Simulation summary

vdW-DF-cx+U predicts that a (11-20) slab of ordered Mg<sub>0.5</sub>Zn<sub>0.5</sub>Se in R3m, no. 160 (12.2 Å film) (remark: doubtful: it includes the strain energy of another functional's geometry) has a surface energy of 0.54 J/m². PBE+D3(BJ) predicts that WSTe in P-3m1, no. 164 (under -2.25% of biaxial strain in the (0001) plane (on the ordered crystal's own axes)) has a lattice constant a of 3.246 Å and a lattice constant c of 13.06 Å. DFT (PBEsol) gives the (111) surface of bcc Fe in Im-3m (4.8 Å film) (remark: doubtful) a density of states within about 0.2 eV of the Fermi level of 1.184 states/eV per atom and a spin polarisation near the Fermi level of -30.56 %. DFT-LDA predicts that a (11-20) slab of BiPd in P6<sub>3</sub>/mmc, no. 194 (8.5 Å film) (remark: doubtful: it includes the strain energy of another functional's geometry) has a surface energy of 0.94 J/m². PET-OMAD-S (machine-learned potential) predicts that BaGe3 in P63/mmc has a formation energy of -0.41 eV per atom. r2SCAN meta-GGA gives ordered AlP<sub>0.2</sub>As<sub>0.8</sub> in Imm2, no. 44 (remark: doubtful: it includes the strain energy of another functional's geometry) a formation energy of -0.65 eV per atom. MACE-MPA-0+D3(BJ) (machine-learned potential) predicts that a neutral vacant O site (site 2 of 4) in Si<sub>3</sub>CO<sub>8</sub> in C2, no. 5 (24-atom cell, from the pure elements) has a formation energy of 5.21 eV. DFT (PBE) gives a (100) slab of FeCoB<sub>2</sub> in Pmn2<sub>1</sub>, no. 31 (4.5 Å film) a work function of 5.08 eV. SevenNet-l3i5 (machine-learned potential) predicts that SrCoNiAs<sub>2</sub> in I-4m2, no. 119 has a formation energy of -0.64 eV per atom. DFT (PBE) predicts that the (001) surface of MoAl12 in Im-3 (7.6 Å film) has a mean distance to the nearest neighbour of 2.691 Å, a distance between the film's outermost nuclei of 6.300 Å and a shortest distance between two atoms of 2.657 Å. DFT (PBEsol) gives Ag2Cr3SeS5Te in P3 (remark: doubtful: the cell and its end members may not have kept one structure) an energy of mixing from Ag2Cr3S6Te and Ag2Cr3Se6Te in the P-62m structure of -3.118 meV/atom. HSE06@PBE predicts that Ge<sub>2</sub>Si in C2/m, no. 12 has a calculated smallest direct gap of 1.371 eV. DFT-LDA gives V substituting for Mo in a sheet of MoSe2 (8.33% V) a work function of 5.77 eV. r2SCAN meta-GGA gives the (110) surface of half-Heusler TiCoSb in F-43m (10.4 Å film) a surface energy of 1.92 J/m². DFT (PBEsol) predicts that a neutral vacant Zn site in ordered Mg<sub>0.6</sub>Zn<sub>0.4</sub>O in I4/mmm, no. 139 (50-atom cell, from the pure elements) has a formation energy of 4.22 eV. DFT-LDA predicts that a substitutional Bi impurity at the Te site (site 1 of 3) in ordered W<sub>0.5</sub>Mo<sub>0.5</sub>Se<sub>0.5</sub>Te<sub>1.5</sub> in P3m1, no. 156 (1 in 12) (remark: doubtful: it includes the strain energy of another functional's geometry) has a substitution energy of 1.46 eV.